Simulation summary

the reaction Al(CH3)2ClI* + Cu* → Al(CH3)ClI* + Cu(CH3)* on Al/Cu-terminated η2-CuAl(001) (axes b < c < a) by r2SCAN+rVV10//rev-vdW-DF2 (remark: the same calculation in rev-vdW-DF2 missed its lab check) => reaction barrier referenced to the separately adsorbed reactants 0.96 eV
an In dangling bond (backed by two P and one O) with added F near the interface of Al2O3 on In-terminated InP(001), 0.4 Å into the InP from interface 1, the upper cation-terminated (001) face of InP against Al2O3 by HISS (remark: one site in one model; includes a wider rearrangement of the stack; the site was built around H, so may be tight; a lower structure may be missing; the passivant also bonds to other atoms; not checked against measurements) => E_bind(F) (relative to the isolated atom, εF at the VBM of InP, positive if exothermic) 3.69 eV, binding energy relative to an isolated F atom with the Fermi level at midgap of InP (positive = bound) 4.54 eV
zinc-blende InP, H_i-B_In, charge -1, C3v symmetry, local vibrational mode: the 3rd highest of 7 found about its light atoms, 2-fold degenerate by RPBE at r2SCAN's lattice (remark: the defect has a further local mode, which wasn't calculated) => vibrational wavenumber in the harmonic approximation using a cell with 64 sites and a single k point 557 1/cm
rock salt Al0.75Sc0.25N with As on 4.17% of the anion sites, fully relaxed, single Al36Sc12N46As2 SQS by DFT (PBEsol) (remark: the same calculation in r2SCAN+rVV10 missed its lab check) => energy relative to the wurtzite-type (B4) structure 179.0 meV per formula unit
Al vacancy near the SiO2/polar-Al0.25Ga0.75N interfaces, interface 1, metal-polar (0001) surface of Al0.25Ga0.75N adjoining SiO2: site 5.8 Å within Al0.25Ga0.75N, bonded to 4 N by TASK (remark: one site in one model; the same calculation in HSE06 missed its lab check) => (0/-1) charge transition level above the VBM of Al0.25Ga0.75N 1.07 eV
Si2CN4 (space group Aea2, orthorhombic), Re_C by DFT (r2SCAN) => rhenium Bader net charge at a total defect charge of -3 1.76 e
diffusion of the Ni vacancy along the Σ5 (310)[001] symmetric tilt grain boundary in fluorite NiSi2 by DFT (r2SCAN) (remark: not checked against measurements) => defect segregation energy with respect to bulk NiSi2 (negative = bound) -1.14 eV
wurtzite GaN with Li on 4.17% of the cation sites and Ti on 8.33% of the cation sites, stress-free, one quasi-random Ga42Ti4Li2N48 cell, lowest unconstrained path found for polarization reversal in 48 formula units by HSE06 on r2SCAN+rVV10 geometries (remark: not checked against measurements) => polarisation switching barrier 83.4 meV per formula unit
reaction SiH2N(CH3)2* → N(CH3)2* + SiH2* on Mo/Si-terminated tetragonal MoSi2(110) by r2SCAN+rVV10//rev-vdW-DF2 (remark: the same calculation in rev-vdW-DF2 missed its lab check) => Ea from the adsorbed reactant 0.61 eV
Re lattice diffusion in face-centred cubic Rh by DFT (r2SCAN) (remark: this method missed its lab check; not relaxed in its magnetic state) => total activation energy for diffusion 4.43 eV
reaction Hf(MeCp)(NH3)* → Hf(MeCp)* + NH3* on Hf/N-terminated HfN(100) by harmonic transition-state theory on rev-vdW-DF2 (remark: this method missed its lab check on barriers) => lg(k_fwd/s⁻¹) at 200 °C 5.5, lg(k_fwd/s⁻¹) at 300 °C 7.0, lg(k_fwd/s⁻¹) at 400 °C 8.0, 300 °C reverse rate constant per site at unit coverages, log10(k/s⁻¹) 4.6
SiH2Cl2 on the AlN(10-10) surface, terminated by F on the outermost Al and H on the outermost N, one per atom, non-dissociative adsorption, θ = 1.08 nm⁻² by r2SCAN+rVV10 (remark: not checked against measurements; at best metastable, as a reacted form is lower in r2SCAN+rVV10) => E_ads (negative for stable adsorption) -0.50 eV
pristine monoclinic ZrO2(-111), Cl atom (bonded to 2 Zr of the surface) of reacted GeCl4 (split into Cl3Ge (on O and Zr) and Cl (on Zr)), surface coverage 0.75 nm⁻² by HSE06 ΔSCF on r2SCAN+rVV10 geometries (remark: not checked against measurements; other products may be lower) => ΔBE(Cl 2p3/2) vs. Cl bonded to Ge in GeCl4(g) -3.22 eV
amorphous InGaZnO4 with 6.9 OH per nm², C atom (in a molecule with no bond to the surface; bonded to H, 2 C and Co; one of 5 alike) of intact adsorbed CoCp(CO)2, coverage 0.86 per nm² by r2SCAN ΔSCF on r2SCAN+rVV10 geometries (remark: not checked against measurements; one small patch, and a learned potential made the glass; the surface is metastable, as it has a lower form) => core-level C 1s binding-energy shift (relative to C bonded to H, 2 C and Co in gaseous CoCp(CO)2) -0.59 eV, initial-state part of the C 1s shift (relative to C bonded to H, 2 C and Co in gaseous CoCp(CO)2) 0.28 eV, final-state (screening) part of the C 1s shift (relative to C bonded to H, 2 C and Co in gaseous CoCp(CO)2) -0.87 eV
Ta(CH3O)3(NH2)(ads) → Ta(CH3O)2(NH2)(ads) + CH3O(ads) on ε-TaN(10-11) (N termination) by RPBE//rev-vdW-DF2 (remark: this method puts whole depositions too far uphill) => energy change of the surface reaction, each species adsorbed on its own -0.23 eV
decomposition of surface-bound HCOOH to surface-bound COOH and H on Ir(111) with 7.8 coadsorbed CO per nm², simulation cell of 1.03 nm² in the surface plane by harmonic transition-state theory on r2SCAN+rVV10//rev-vdW-DF2 (remark: the same calculation in rev-vdW-DF2 missed its lab check on clean surfaces' barriers; the layer rearranges into a higher form than its reference, and a lower one may exist; any barrier to entering the layer is left out; the saddle is mainly another motion than the bond's breaking) => base-10 logarithm of the reaction probability per incident gas molecule at 300 °C, if not blocked by the layer -4.3